InSe3Y4 (I4/mmm) by r²SCAN → lattice constant a 5.892 Å, lattice constant c 11.79 Å